Computed values

[r2SCAN+U] LiMoO(PO₄) (space group P-1, No. 2): modulus of rigidity (G) = 50 GPa, E = 126 GPa
[r2SCAN] Y₄Ni₃Zn (space group Pmm2, No. 25): E_f = -0.4 eV per atom
[r2SCAN] P (space group P6₃/mmc, No. 194): calculated density = 1.93 g/cc, energy above the convex hull of competing phases = 66 meV per atom, cohesive energy (E_coh) = 3.34 eV per atom; vs lab value: P (phase not stated): cohesive energy 314.6 kJ/mol, or 3.261 eV per atom (enthalpy of atomization at 298 K); P (yellow (white) phosphorus, I-43m): density 1.82 g/cm³ (293 K)
[r2SCAN] Ti7Ni3 (space group P63mc), (21-30) surface, no spin: surface formation energy = 2.0 J/m²